Simulation summary

crystal; space group; theory; result
Sr2O(CN2); R-3m, rhombohedral; DFT (r2SCAN); "electron density of states mass 1.9 m_e; effective density of conduction states at 300 K 6.7e+19 per cm³; distance to the next conduction band 1.53 eV; hole mass 1.6 m_e; hole density of states mass 2.9 m_e; effective density of valence states at 300 K 1.2e+20 per cm³"
Sr4Zr3O10; I4/mmm; hybrid DFT (HSE06); calculated band gap 4.78 eV
Ba6AuN3; P21/m, monoclinic; r2SCAN+rVV10; "mean Bader basin volume (Ba) 35.1 Å³; mean Bader basin volume (Au) 42.3 Å³; mean Bader basin volume (N) 20.5 Å³"
Ba2MgAg4Ge3; P-4m2, tetragonal; DFT (r2SCAN); "nearest neighbours (Ag–Ge) 2.66 Å; nearest neighbours (Mg–Ag) 2.74 Å; nearest neighbours (Ba–Ge) 3.49 Å"
Sr2MgGa; P4/mmm, tetragonal; DFT (r2SCAN); "interband ε2 (0.5 eV) 68; interband ε2 (0.75 eV) 53; interband ε2 (1 eV) 25; interband ε2 (1.25 eV) 13; interband ε2 (1.5 eV) 12; interband ε2 (2 eV) 11"
C5H9AuBr3N; Pnma; r2SCAN+rVV10; "electrons per atom (filled shells, C 2p) 3.0; band centre from the valence band top (filled shells, C 2p) -4.32 eV; electrons per atom (filled shells, Br 4p) 5.4; band centre from the valence band top (filled shells, Br 4p) -1.17 eV"
VCuZn; Cmme; DFT (r2SCAN); "shear modulus 43.3 GPa; Young's modulus 118 GPa; Poisson ratio 0.36; density 7.78 g/cm³; hydrostatic bulk modulus 144 GPa; universal anisotropy index 3.1"
RaAc2MnS5; I4/mcm, tetragonal; r2SCAN+rVV10; "mean Bader charge (Ra) 1.56 e; mean Bader charge (Mn) 1.16 e; mean Bader charge (Ac) 2.05 e; mean Bader charge (S) -1.36 e"